DFT results

r²SCAN run on Pt3ZnB (space group C2/m) finished: ε1 at 633 nm = -3.4, imaginary part of the dielectric constant at a wavelength of 633 nm = 19
r2SCAN+U run on RbCrF6 (space group R-3) finished: opposite-spin valence band edge below the VBM = 1.42 eV, absolute difference between majority- and minority-spin CBM energies = 0.90 eV
r2SCAN+rVV10 run on GaCl4 (space group C2/m) finished: average net Bader charge per Ga atom = 1.64 e, average net Bader charge per Cl atom = -0.41 e
r²SCAN run on Ni2MnGa (space group C2/m) finished: elastic tensor component C46 = -0.3 GPa
r²SCAN run on Ti10PdSb5 (space group I422) finished: Sb 5p orbital occupancy per atom = 3.8, occupied Sb 5p band centre relative to EF = -3.90 eV
r2SCAN+U run on K2MoCl2F4 (space group C2/m) finished: E_hull = 0.0 meV per atom, ρ = 2.33 g/cm³
r2SCAN+rVV10 shifted to the HSE06 gap run on Rb3Ca2UTe6 (space group C2/m) finished: n (E ∥ b, λ = 589 nm) = 2.32, refractive index at 41° from [001] at a wavelength of 589 nm = 2.42, real part of the refractive index at 589 nm with the electric field 23° off the a axis = 2.64
r²SCAN run on MgAg2Al (space group Fm-3m) finished: minimum Ag–Al interatomic distance = 2.80 Å, minimum Mg–Ag interatomic distance = 2.80 Å
r2SCAN shifted to the HSE06 gap run on RbK2CoH6 (space group Fm-3m) finished: E_onset (direct absorption, α = 10/μm) = 6.38 eV, direct optical absorption coefficient α at λ = 589 nm = 0.00 per μm, ideal solar cell efficiency for a 0.5 μm thick absorber with direct absorption only = 0.0 %
r2SCAN+rVV10 run on AgRhCl4 (space group C2/m) finished: average volume of silver atoms by Bader partitioning = 20.1 Å3, average volume of rhodium atoms by Bader partitioning = 13.3 Å3, average volume of chlorine atoms by Bader partitioning = 24.2 Å3
r²SCAN run on MgPdPt2O6 (space group Cmmm) finished: bulk elastic modulus = 208 GPa
r2SCAN+rVV10 run on BaErAgSe3 (space group Cmcm) finished: average net Bader charge per Ag atom = 0.12 e, average net Bader charge per Ba atom = 1.46 e, average net Bader charge per Er atom = 1.90 e, average net Bader charge per Se atom = -1.16 e
r²SCAN run on La2NiGe (space group P2_1/m) finished: magnitude of the Ge quadrupole coupling constant = 7.63 MHz, highest Ge NQR frequency = 1.18 MHz
r²SCAN run on MnIr3 (space group Cmmm) finished: largest sphere-integrated spin magnetic moment = 3.61 μ_B
r2SCAN+SOC run on CdSbI (space group P2_1/m) finished: spin splitting of the valence band = 0.00 meV, valence-band spin-splitting constant = 0.00 eV Å, CB spin splitting = 0.00 meV, coefficient α of the linear-in-k spin splitting in the conduction band = 0.00 eV Å
r2SCAN+rVV10 run on BaBi3 (space group Pm-3m) finished: elastic tensor component C11 = 61.0 GPa, elastic tensor component C12 = 37.2 GPa, elastic tensor component C44 = 23.7 GPa